{"formula": "Fm-3m SrF2(111) on R-3c Al2O3(01-12), fit 2", "xc": "r2SCAN+rVV10", "work of separation [J/m²]": 1.35, "shortest distance across [Å]": 1.75, "interface dipole [eV]": -1.58}
{"formula": "Ta (100) (Im3̄m)/PbSe (100) (Fm3̄m)", "xc": "r2SCAN+rVV10", "remark": "this method failed a lab check: work of separation", "work of separation [J/m²]": 2.50}
{"formula": "FeB (001) (Pnma)/BaWO₄ (001) (I4₁/a)", "xc": "r2SCAN+rVV10", "shortest distance across [Å]": 1.95, "interface dipole [eV]": 1.13}
{"formula": "WSeS on MoTeS", "xc": "r2SCAN+rVV10", "binding energy [meV/Å²]": 17.7, "spacing [Å]": 3.38, "interface dipole [eV]": -0.0515}
{"formula": "HfO₂ (110) (Fm3̄m)/SiO₂ (101̄1) (P3₂21), coincidence cell 3", "xc": "r2SCAN+rVV10", "shortest distance across [Å]": 1.61}
{"formula": "monoclinic Pb₂O₃", "sg": "P2₁/c, monoclinic", "xc": "r2SCAN", "bulk modulus [GPa]": 78}
{"formula": "Co₂Si (001) (Pnma)/Ta₂O₅ (100) (C2/c)", "xc": "r2SCAN+rVV10", "shortest distance across [Å]": 1.90, "interface dipole [eV]": 0.138}
{"formula": "LaRu₂ (110) (Fd3̄m)/Si₃N₄ (101̄0) (P31c) stack", "xc": "r2SCAN+rVV10 with HSE06 band edges", "remark": "this method failed a lab check: a barrier's change between two metals on one substrate", "electron barrier [eV]": 3.80, "hole barrier [eV]": 2.34}